First-principles data

According to PBEsol, monoclinic Cu2Ge3O8 (100) [C2/m, no. 12] (thickness t = 4.8 Å) (remark: not the ground state) has an electron work function of 6.25 eV.

At the AM05 level, Si replacing Ga (Si_Ga) in CGaMo2 MAX phase [P63/mmc, no. 194] (1 of 8 replaced) (remark: doubtful: it includes the strain energy of another functional's geometry) shows a ΔE_sub of -0.10 eV.